With HSE06 (relaxed in HSE06), we obtain for chlorine incorporated in place of oxygen in a low-density amorphous InGaZnO4 network (mass density 5.53 g/cm³) (O site originally coordinated by two Ga at 1.81 and 1.90 Å and one In at 2.14 Å) (remark: a learned potential made the glass; not checked against measurements; one site in one model) a reaction energy of filling the O vacancy (negative if favourable) (from ½Cl2, charge 0 when empty and +1 when filled, Fermi level at the conduction band minimum) of -1.64 eV and a reaction energy of filling the O vacancy (negative if favourable) (from ½Cl2, charge +2 when empty and +1 when filled, Fermi level at the conduction band minimum) of -1.41 eV.
With harmonic transition-state theory on r²SCAN+rVV10//rev-vdW-DF2, we obtain for CH2CHCHC_ads → CHCHCHC_ads + H_ads on silicon-terminated tetragonal WSi2(112) (remark: the same calculation in rev-vdW-DF2 missed its lab check on barriers; the surface itself rearranges) a log10 of the forward rate constant in s⁻¹ (200 °C) of -1.9, a log10 of the forward rate constant in s⁻¹ (300 °C) of 0.7 and a log10 of the forward rate constant in s⁻¹ (400 °C) of 2.5.
Calculations on the reaction [C5H7O2]* + Ru(tmm)(CO)3 → [C5H7O2]Ru(tmm)(CO)2* + CO (Ru(tmm)(CO)3 = tricarbonyl(trimethylenemethane)ruthenium) at a full inhibitor layer of acetylacetone (enol) (bound by Hacac → C5H7O2* + ½ H2; 2.5 per nm²) on bare (0001) face of ruthenium (1.57 nm² supercell, gas pressure 10 Pa) with transition-state theory on r²SCAN+rVV10 (remark: not checked against measurements; with estimated vibrations) yield a log10 of the net rate per site in s⁻¹, ignoring competing reactions (150 °C) of -13.8, a log10 of the net rate per site in s⁻¹, ignoring competing reactions (250 °C) of -11.4 and a log10 of the net rate per site in s⁻¹, ignoring competing reactions (350 °C) of -9.7.
Calculations on the elementary step CH3CNCH3* → CH3NCCH2* + H* on the Si-terminated (011) surface of MnP-type RhSi (axes b < a < c) with r²SCAN+rVV10//rev-vdW-DF2 (remark: the same calculation in rev-vdW-DF2 missed its lab check) yield an activation barrier from the adsorbed reactant of 1.30 eV.
Calculations on the gas-phase reaction between Al(CH3)3 and atomic Cl yielding Al(CH2)(CH3)2 and HCl by abstraction with r²SCAN-D4 on a saddle from the learned potential OrbMol-v2 (remark: not checked against measurements; DFT didn't confirm this saddle) yield a transition-state electronic energy relative to the separated reactants (doublet path) of -63.6 kJ/mol.
With HSE06-D3(BJ) on r²SCAN+rVV10 geometries, we obtain for two-layer SnSe2 with antiparallel alignment and atomic planes ordered AbC AcB from bottom to top (biaxial strain of +2%, stacking sequence read from the bottom up, capital letters denote anions) (remark: not checked against measurements) an electrostatic potential step (vacuum above minus below) of 21.2 mV.
With r2SCAN, we obtain for the Σ57 (445)[1-10] symmetric tilt grain boundary in CsCl-type RhAl (remark: not checked against measurements; a lower structure may exist) a grain boundary energy of 1.703 J/m² and an excess volume per area of 0.39 Å.
With r²SCAN+rVV10, we obtain for MoCl5 adsorbed on a full inhibitor layer of aniline (bound by aniline + OH* → C6H6N* + H2O; 3.9 per nm²) on amorphous Ta2O5 with 4.7 OH per nm² (1.27 nm² cell) (remark: its electronic state is in doubt; one patch of a glass that a learned potential made; the adsorbed precursor is ionized, so this holds only at about one per cell; the slab has a lower form) a shortest distance from the molecule's Cl to an inhibitor's H of 2.57 Å, a height of the precursor's Mo above the undisturbed layer's top heavy atom of -0.5 Å and a net Bader charge of the adsorbed molecule of -0.61 e.
Calculations on a vacancy of Zn in wurtzite ZnO (P63mc) (charge 0, spin 1, about Cs symmetry, nucleus: Zn with 4 O at 1.93 to 2.01 Å, 2.01 Å from the atom with the most spin, mean of 2 alike) with PBEsol on HSE06 geometries yield a quadrupole coupling eQVzz/h of ⁶⁷Zn of 8.57 MHz and a net spin on the atom (in its Voronoi cell) of 0.018 electrons.
Calculations on wurtzite AlN with zirconium substituted on 6.25% of cation sites and a compensating cation-vacancy concentration of 2.08% of cation sites (fully relaxed, single Al44Zr3N48 SQS) with HSE06 (remark: the same calculation in r2SCAN+rVV10 missed its lab check) yield an electromechanical coupling kt² of 12.3 %.
Calculations on the aqueous reaction SiF(NH2)3 + H3PO4 → NH3 + SiF(NH2)2(OP(O)(OH)2) (undissociated molecules at 1 mol/L in pure water, no explicit solvent) with LC-ωPBE-D3(BJ)/SMD//B3LYP-D4 (remark: checked against only a few measurements) yield a Gibbs energy of reaction at 25 °C of -50.5 kJ/mol.
Calculations on an O atom (neighbours Ga at 1.81 Å (which has 4 O), In at 2.11 Å (5 O), In at 2.16 Å (5 O); 2.61 Å from the defect) at an O vacancy holding one H (charge +1; as H on metal; the missing O was bonded to 1 In and 3 Ga; nearest metals Ga at 1.8 Å, In at 2.0 Å, Ga at 2.5 Å, Ga at 2.7 Å and Ga at 3.0 Å) in amorphous oxide of In and Ga in the atomic ratio 1:1 with r²SCAN ΔSCF (remark: not checked against measurements; a learned potential made the glass; without the cell's charged background, about 0.2 eV higher per unit of positive charge) yield a core-level O 1s binding-energy shift (relative to its element's mean in the defect-free film) of 0.00 eV.